Computed values

r2SCAN meta-GGA gives pyroxene CaGe₂O₆Zn a mean lattice thermal conductivity with one isotope of each element at 300 K by the Boltzmann equation in r2SCAN of 4.19 W/(m K) and a share of the heat-carrying phonons' scattering that is by four-phonon collisions at 300 K by the Boltzmann equation in r2SCAN of 7 %.
r2SCAN meta-GGA gives O₄SnTi in P2/c, #13 a mean lattice thermal conductivity with one isotope of each element at 300 K by the Boltzmann equation in r2SCAN of 11.84 W/(m K) and a share of the heat-carrying phonons' scattering that is by four-phonon collisions at 300 K by the Boltzmann equation in r2SCAN of 4 %.
r2SCAN meta-GGA predicts that iridium sesquisulfide in Pbcn, #60 has a mean lattice thermal conductivity with one isotope of each element at 300 K by the Boltzmann equation in r2SCAN of 28.46 W/(m K) and a share of the heat-carrying phonons' scattering that is by four-phonon collisions at 300 K by the Boltzmann equation in r2SCAN of 3 %.
r2SCAN meta-GGA gives Ba₂Cu₂S₅Th in C2/m, #12 a mean lattice thermal conductivity with one isotope of each element at 300 K by the Boltzmann equation in r2SCAN of 1.89 W/(m K) and a share of the heat-carrying phonons' scattering that is by four-phonon collisions at 300 K by the Boltzmann equation in r2SCAN of 12 %.
r2SCAN meta-GGA predicts that BiGaO3 in Pcca has a mean lattice thermal conductivity with one isotope of each element at 300 K by the Boltzmann equation in r2SCAN of 2.89 W/(m K) and a share of the heat-carrying phonons' scattering that is by four-phonon collisions at 300 K by the Boltzmann equation in r2SCAN of 12 %.
r2SCAN meta-GGA gives α-AlF3 in R-3c a mean lattice thermal conductivity with one isotope of each element at 300 K by the Boltzmann equation in r2SCAN of 20.63 W/(m K) and a share of the heat-carrying phonons' scattering that is by four-phonon collisions at 300 K by the Boltzmann equation in r2SCAN of 7 %.
r2SCAN meta-GGA predicts that calcite-type scandium borate has a mean lattice thermal conductivity with one isotope of each element at 300 K by the Boltzmann equation in r2SCAN of 18.13 W/(m K) and a share of the heat-carrying phonons' scattering that is by four-phonon collisions at 300 K by the Boltzmann equation in r2SCAN of 5 %.
r2SCAN meta-GGA gives Cl₂F₂RbSc in P4/mmm, #123 a mean lattice thermal conductivity with one isotope of each element at 300 K by the Boltzmann equation in r2SCAN of 2.73 W/(m K) and a share of the heat-carrying phonons' scattering that is by four-phonon collisions at 300 K by the Boltzmann equation in r2SCAN of 17 %.
r2SCAN meta-GGA gives ordered Mg₀.₈Hg₀.₂O in P3m1, #156 (temperature: 300) a mean lattice thermal conductivity with one isotope of each element at 300 K by the Boltzmann equation in r2SCAN of 16.87 W/(m K), a share of the heat-carrying phonons' scattering that is by four-phonon collisions at 300 K by the Boltzmann equation in r2SCAN of 6 % and a free path beyond which half of the heat is carried at 300 K by the Boltzmann equation in r2SCAN of 22.5 nm.
r2SCAN meta-GGA gives HfLi₂Rb₂Se₄ in C2/m, #12 a mean lattice thermal conductivity with one isotope of each element at 300 K by the Boltzmann equation in r2SCAN of 1.62 W/(m K) and a share of the heat-carrying phonons' scattering that is by four-phonon collisions at 300 K by the Boltzmann equation in r2SCAN of 9 %.
r2SCAN meta-GGA predicts that LiRbS₂Zn in I-4m2, #119 has a mean lattice thermal conductivity with one isotope of each element at 300 K by the Boltzmann equation in r2SCAN of 2.92 W/(m K) and a share of the heat-carrying phonons' scattering that is by four-phonon collisions at 300 K by the Boltzmann equation in r2SCAN of 17 %.
r2SCAN meta-GGA predicts that double perovskite CaO₆Sr₂Te has a mean lattice thermal conductivity with one isotope of each element at 300 K by the Boltzmann equation in r2SCAN of 2.75 W/(m K) and a share of the heat-carrying phonons' scattering that is by four-phonon collisions at 300 K by the Boltzmann equation in r2SCAN of 11 %.